Calculated properties

1. hydroxylated monoclinic HfO2(-111), with 2.3 terminal OH and 2.3 bridging OH per nm², Cl atom (in Cl2Hf; bonded to Hf, and to Hf of the surface) of the adsorbed product of the step O-H* + O-HfCl3* → (O)2HfCl2* + HCl (earlier: HfCl4 binds at O-H and loses Cl as HCl), coverage 0.76 per nm²: r²SCAN on r²SCAN+rVV10 geometries (remark: the product may have lower forms) Bader charge of Cl (ground state) -0.66 e, Bader charge of Cl (with the core hole, counting its charge) 0.07 e, adsorbate's gain of Bader electrons with the core hole (which overstates the charge transfer) 0.22
2. Si(100)-(2×1), with one OH and one H on each dimer, and every OH on the same side of the row, Cl atom (in Cl2MoO2; bonded to Mo; accepting an H bond from O; one of 2 alike) of reacted MoO2Cl2 (inserted into a surface Si-Si bond), coverage 0.85 per nm²: r²SCAN on r²SCAN+rVV10 geometries (remark: other products may be lower) Bader charge of Cl (ground state) -0.54 e, range of the initial-state Cl 2p3/2 shifts over the like atoms (highest less lowest) 0.12 eV
3. (101)-oriented α-cristobalite SiO$_2$ with a single-silanol surface concentration of 4.9 × 10¹⁴ cm⁻², Cl atom (in Cl2HOSi; bonded to Si; one of 2 alike) of the adsorbed product of the step O-SiCl3* + H2O → O-SiCl2(OH)* + HCl (earlier: SiCl4 binds at O-H and loses Cl as HCl), surface concentration Γ = 0.61 nm⁻²: r²SCAN on r²SCAN+rVV10 geometries (remark: the product may have lower forms) Bader charge of Cl (ground state) -0.75 e, Bader charge of Cl (with the core hole, counting its charge) 0.05 e, adsorbate's gain of Bader electrons with the core hole (which overstates the charge transfer) 0.10
4. pristine α-Al$_2$O$_3$(0001), Cl atom (bonded to Al of the surface) of reacted Si2Cl6 (split into Cl5Si2 (on Al and O) and Cl (on Al)), surface concentration Γ = 0.73 nm⁻²: r²SCAN on r²SCAN+rVV10 geometries (remark: other products may be lower) Bader charge of Cl (ground state) -0.78 e, Bader charge of Cl (with the core hole, counting its charge) -0.01 e, adsorbate's gain of Bader electrons with the core hole (which overstates the charge transfer) 0.15